Computed values

Task: estimate the the study of adsorption in HSE06 (starting from r2SCAN's structures) result for the CaHf4Mo4Sn3B12 (0001) surface (P-3m1).
Answer: adsorption energy of H by HSE06 0.61 eV, adsorption energy of CO by HSE06 -0.42 eV and adsorption energy of H less that of CO by HSE06 1.03 eV

Task: estimate the the study of adsorption in HSE06 (starting from r2SCAN's structures) result for the (01-111) facet of Ni-Cu-Zn-Ga compound Ni2Cu4Zn5Ga2 (R-3m).
Answer: adsorption energy of H by HSE06 -0.53 eV, adsorption energy of CO by HSE06 -1.45 eV and adsorption energy of H less that of CO by HSE06 0.92 eV

Task: estimate the the study of adsorption in HSE06 (starting from r2SCAN's structures) result for the (0001) facet of titanium molybdenum indium carbide TiMo2In2C2 (P3m1).
Answer: adsorption energy of H by HSE06 0.03 eV

Q: What does the study of adsorption in HSE06 (starting from r2SCAN's structures) give for the (101) facet of potassium tungsten oxide K3WO5 (P4/nmm)?
A: The adsorption energy of H by HSE06 is -2.72 eV.